Calculated properties

According to HSE06 (partly with r2SCAN force constants) + T-matrix and Boltzmann transport, Ta on Si's site in 4H-SiC (P63mc) (4H polytype, quasi-cubic (k) Si site, charge +1, no free-carrier scattering, 1e20 defects/cm³) (remark: the same calculation in r2SCAN missed its lab check on dopants that give free carriers; the defect's scattering is probably a little low; from a small supercell, whose images affect the defect strongly) has a κ_lat perpendicular to c at room temperature of 144 W m-1 K-1 and a lattice thermal conductivity along the c axis at room temperature of 125 W m-1 K-1.